Computed values

According to r2SCAN+rVV10, AgAsS [Pnma, orthorhombic] has a formation enthalpy of -0.10 eV/atom.